r2SCAN gives Gd₆C₃Cl₅ [No. 12] a density of 6.20 g/cm³, a decomposition energy ΔE_d (compound minus competing phases) of -6 meV/atom, a cohesive energy E_c of 5.43 eV atom⁻¹ and a density of states at the Fermi energy of 0.11 per eV per atom.
r2SCAN gives Mg2Cu3Si [P63/mmc] a density of 5.29 g/cm³, a decomposition energy ΔE_d (compound minus competing phases) of -74 meV/atom, a cohesive energy E_c of 3.54 eV atom⁻¹ and a density of states at the Fermi energy of 0.21 per eV per atom.
r2SCAN predicts that CsIr2P2 [I4/mmm] has a density of 8.52 g/cm³, a decomposition energy ΔE_d (compound minus competing phases) of -124 meV/atom and a density of states at the Fermi energy of 0.22 per eV per atom.
r2SCAN predicts that Ho₄PtCd [No. 216] has a density of 10.36 g/cm³, a decomposition energy ΔE_d (compound minus competing phases) of -32 meV/atom and a density of states at the Fermi energy of 0.76 per eV per atom.
HSE06 gives Zn8Se7S [F-43m] a density of 5.06 g/cm³ and a decomposition energy ΔE_d (compound minus competing phases) of 5 meV/atom.
r2SCAN+U+rVV10 predicts that TiGeO₄ [No. 65] has a density of 5.19 g/cm³ and a decomposition energy ΔE_d (compound minus competing phases) of 11 meV/atom.
r2SCAN predicts that LiGaTeS [Pna21] has a density of 3.94 g/cm³, a decomposition energy ΔE_d (compound minus competing phases) of 19 meV/atom and a cohesive energy E_c of 3.36 eV atom⁻¹.
r2SCAN gives Au₂GeO₃ [No. 36] a density of 8.54 g/cm³, a decomposition energy ΔE_d (compound minus competing phases) of 262 meV/atom and a cohesive energy E_c of 3.89 eV atom⁻¹.
r2SCAN+rVV10 predicts that Sn(OH)Cl [C2/m] has a density of 4.16 g/cm³, a decomposition energy ΔE_d (compound minus competing phases) of 23 meV/atom and a cohesive energy E_c of 3.71 eV atom⁻¹.
r2SCAN+rVV10 predicts that Ag₂SbSe₃ [No. 62] has a density of 7.05 g/cm³, a decomposition energy ΔE_d (compound minus competing phases) of 14 meV/atom, a cohesive energy E_c of 3.05 eV atom⁻¹ and a density of states at the Fermi energy of 0.44 per eV per atom.
r2SCAN predicts that thiospinel CuIr₂S₄ [No. 227] has a density of 8.00 g/cm³, a decomposition energy ΔE_d (compound minus competing phases) of -31 meV/atom, a cohesive energy E_c of 4.77 eV atom⁻¹ and a density of states at the Fermi energy of 0.56 per eV per atom. As measured, it has a density of 7.84 g/cm³ (cuproiridisite).
r2SCAN gives SmAgIn2 [P4/mbm] a density of 8.44 g/cm³ and a density of states at the Fermi energy of 0.571 per eV per atom.